Calculated properties

- La₂Rh₃Ga₅ (space group Ibam): r2SCAN meta-GGA L* (CIELAB colour) 74, CIE 1976 a* coordinate 4, b* value 3, chroma C* 5
- La6SbAs2Te3 (space group C2/m): r²SCAN+rVV10 average La Bader charge 1.57 e, average Sb Bader charge -1.68 e, average As Bader charge -1.83 e, average Te Bader charge -1.37 e